First-principles data

With r2SCAN+rVV10, we obtain for C15H13Cl3EuN3O (P-1) an electron DOS effective mass of 10 mₑ, a Nc at 300 K of 8.1e+20 per cm³, a gap to the next-higher conduction band in the same spin channel of 0.01 eV, an energy separation to the opposite-spin conduction band minimum of 2.77 eV, an effective mass (holes) of 3.1 mₑ and a density of states effective mass of holes of 3.4 mₑ. Calculations on C₁₃H₁₄N₆O₃ (P1̄) with r2SCAN+rVV10 yield an electron DOS effective mass of 11 mₑ, a Nc at 300 K of 8.8e+20 per cm³, an energy separation between the two lowest conduction bands of 0.01 eV, an effective mass (holes) of 16 mₑ, a density of states effective mass of holes of 12 mₑ and a 300 K effective density of valence-band states NV of 1.1e+21 per cm³. Calculations on KLiWBr6 (P-31c) with r2SCAN+U+rVV10 yield an electron DOS effective mass of 1.1 mₑ, a Nc at 300 K of 3.1e+19 per cm³, a gap to the next-higher conduction band in the same spin channel of 0.00 eV, an energy separation to the opposite-spin conduction band minimum of 1.12 eV, an effective mass (holes) of 3.2 mₑ and a density of states effective mass of holes of 3.3 mₑ. Calculations on Rb₃Sr₂NpS₆ (C2/m) with r2SCAN+rVV10 yield an electron DOS effective mass of 5.1 mₑ, a Nc at 300 K of 2.9e+20 per cm³, a gap to the next-higher conduction band in the same spin channel of 0.00 eV, an effective mass (holes) of 7.8 mₑ, a density of states effective mass of holes of 7.5 mₑ and a 300 K effective density of valence-band states NV of 5.2e+20 per cm³. Calculations on C₆H₃OP (Pnma) with r2SCAN+rVV10 yield an electron DOS effective mass of 1.1 mₑ, a Nc at 300 K of 2.7e+19 per cm³, an energy separation between the two lowest conduction bands of 0.39 eV, an effective mass (holes) of 2.9 mₑ, a density of states effective mass of holes of 3.1 mₑ and a 300 K effective density of valence-band states NV of 1.4e+20 per cm³. With r2SCAN+rVV10, we obtain for Cs₂Au₂PaTe₄ (C2/m) an electron DOS effective mass of 10 mₑ, a Nc at 300 K of 8.2e+20 per cm³, a gap to the next-higher conduction band in the same spin channel of 0.06 eV, a density of states effective mass of holes of 15 mₑ, a 300 K effective density of valence-band states NV of 1.5e+21 per cm³ and an energy separation to the next valence band of the same spin of 0.52 eV. With r2SCAN+rVV10, we obtain for Sr₂Cu₂NpSe₅ (C2/m) an electron DOS effective mass of 3.7 mₑ, a Nc at 300 K of 1.8e+20 per cm³, a gap to the next-higher conduction band in the same spin channel of 0.05 eV, an effective mass (holes) of 1.3 mₑ, a density of states effective mass of holes of 1.9 mₑ and a 300 K effective density of valence-band states NV of 6.5e+19 per cm³. Calculations on Pm₃AgO₆ (P1̄) with r2SCAN meta-GGA yield an electron DOS effective mass of 2.1 mₑ, a Nc at 300 K of 7.5e+19 per cm³, an energy separation between the two lowest conduction bands of 3.96 eV, an effective mass (holes) of 2.4 mₑ, a density of states effective mass of holes of 11 mₑ and a 300 K effective density of valence-band states NV of 8.5e+20 per cm³. With r2SCAN+rVV10, we obtain for AgIn₄AlTe₈ (P4̄2m) an electron DOS effective mass of 0.19 mₑ, a Nc at 300 K of 2e+18 per cm³, an energy separation between the two lowest conduction bands of 0.00 eV, an effective mass (holes) of 0.98 mₑ, a density of states effective mass of holes of 4.4 mₑ and a 300 K effective density of valence-band states NV of 2.3e+20 per cm³. With r2SCAN meta-GGA, we obtain for CuIn₃P₂S₂ (P4̄m2) an electron DOS effective mass of 0.076 mₑ, a Nc at 300 K of 5.2e+17 per cm³, an energy separation between the two lowest conduction bands of 1.31 eV, an effective mass (holes) of 1.2 mₑ, a density of states effective mass of holes of 2.2 mₑ and a 300 K effective density of valence-band states NV of 8e+19 per cm³. With r2SCAN meta-GGA, we obtain for Ca₂H₃Br (P3̄m1) an electron DOS effective mass of 2.4 mₑ, a Nc at 300 K of 9.6e+19 per cm³, an energy separation between the two lowest conduction bands of 0.47 eV, an effective mass (holes) of 0.29 mₑ, a density of states effective mass of holes of 0.41 mₑ and a 300 K effective density of valence-band states NV of 6.6e+18 per cm³. With r2SCAN+rVV10, we obtain for SrCaAsI (R3m) an electron DOS effective mass of 1.1 mₑ, a Nc at 300 K of 2.8e+19 per cm³, an energy separation between the two lowest conduction bands of 1.38 eV, an effective mass (holes) of 2.1 mₑ, a density of states effective mass of holes of 3.0 mₑ and a 300 K effective density of valence-band states NV of 1.3e+20 per cm³. With r2SCAN meta-GGA, we obtain for YBO3 (Ama2) an electron DOS effective mass of 0.61 mₑ, a Nc at 300 K of 1.2e+19 per cm³, an energy separation between the two lowest conduction bands of 0.42 eV, an effective mass (holes) of 2.0 mₑ, a density of states effective mass of holes of 4.6 mₑ and a 300 K effective density of valence-band states NV of 2.5e+20 per cm³. Calculations on Cs₂BaV₂O₇ (R3̄m) with r2SCAN meta-GGA yield an electron DOS effective mass of 5.8 mₑ, a Nc at 300 K of 3.5e+20 per cm³, an energy separation between the two lowest conduction bands of 0.00 eV, an effective mass (holes) of 9.0 mₑ, a density of states effective mass of holes of 9.4 mₑ and a 300 K effective density of valence-band states NV of 7.2e+20 per cm³. Calculations on CsTlSc₂S₄ (P6̄m2) with r2SCAN meta-GGA yield an electron DOS effective mass of 2.4 mₑ, a Nc at 300 K of 9.6e+19 per cm³, an energy separation between the two lowest conduction bands of 0.12 eV, an effective mass (holes) of 0.78 mₑ, a density of states effective mass of holes of 1.1 mₑ and a 300 K effective density of valence-band states NV of 2.7e+19 per cm³. With r2SCAN meta-GGA, we obtain for scheelite holmium vanadate an electron DOS effective mass of 3.5 mₑ, a Nc at 300 K of 1.6e+20 per cm³, an energy separation between the two lowest conduction bands of 0.00 eV, an effective mass (holes) of 3.0 mₑ, a density of states effective mass of holes of 5.8 mₑ and a 300 K effective density of valence-band states NV of 3.5e+20 per cm³. Calculations on Cs₂K₂HgAs₂ (R3̄m) with r2SCAN+rVV10 yield an electron DOS effective mass of 0.32 mₑ, a Nc at 300 K of 4.5e+18 per cm³, an energy separation between the two lowest conduction bands of 1.42 eV, an effective mass (holes) of 1.5 mₑ, a density of states effective mass of holes of 3.4 mₑ and a 300 K effective density of valence-band states NV of 1.6e+20 per cm³. With r2SCAN+rVV10, we obtain for C₂H₈MnN₁₀ (P2₁) an electron DOS effective mass of 2.9 mₑ, a Nc at 300 K of 1.2e+20 per cm³, a gap to the next-higher conduction band in the same spin channel of 0.01 eV, an effective mass (holes) of 9.3 mₑ, a density of states effective mass of holes of 10 mₑ and a 300 K effective density of valence-band states NV of 8.1e+20 per cm³. Calculations on Rb₂TlZn₂F₇ (I4/mmm) with r2SCAN meta-GGA yield an electron DOS effective mass of 0.59 mₑ, a Nc at 300 K of 1.2e+19 per cm³, an energy separation between the two lowest conduction bands of 0.66 eV, an effective mass (holes) of 1.9 mₑ, a density of states effective mass of holes of 4.8 mₑ and a 300 K effective density of valence-band states NV of 2.6e+20 per cm³. With r2SCAN+U, we obtain for Rb2UI4Br2 (C2/m) an electron DOS effective mass of 9.7 mₑ, a Nc at 300 K of 7.6e+20 per cm³, a gap to the next-higher conduction band in the same spin channel of 0.02 eV, an effective mass (holes) of 4.6 mₑ, a density of states effective mass of holes of 3.2 mₑ and a 300 K effective density of valence-band states NV of 1.5e+20 per cm³. With r2SCAN meta-GGA, we obtain for melilite-type Ba₂CuGe₂O₇ an electron DOS effective mass of 21 mₑ, a Nc at 300 K of 2.5e+21 per cm³, a gap to the next-higher conduction band in the same spin channel of 1.64 eV, an effective mass (holes) of 11 mₑ, a density of states effective mass of holes of 18 mₑ and a 300 K effective density of valence-band states NV of 1.8e+21 per cm³. Calculations on Na₃La₂UTe₆ (C2/m) with r2SCAN+rVV10 yield an electron DOS effective mass of 1.2 mₑ, a Nc at 300 K of 3.4e+19 per cm³, a gap to the next-higher conduction band in the same spin channel of 0.26 eV, an effective mass (holes) of 9.7 mₑ, a density of states effective mass of holes of 9.3 mₑ and a 300 K effective density of valence-band states NV of 7.1e+20 per cm³. With r2SCAN+rVV10, we obtain for Na2AgScCl6 (R3) an electron DOS effective mass of 4.5 mₑ, a Nc at 300 K of 2.4e+20 per cm³, an energy separation between the two lowest conduction bands of 0.13 eV, an effective mass (holes) of 5.3 mₑ, a density of states effective mass of holes of 11 mₑ and a 300 K effective density of valence-band states NV of 9.4e+20 per cm³. With r2SCAN+U, we obtain for Bi₂NiRuO₈ (Cmmm) an electron DOS effective mass of 1.9 mₑ, a Nc at 300 K of 6.6e+19 per cm³, a gap to the next-higher conduction band in the same spin channel of 0.28 eV, an effective mass (holes) of 1.2 mₑ, a density of states effective mass of holes of 2.5 mₑ and a 300 K effective density of valence-band states NV of 9.8e+19 per cm³.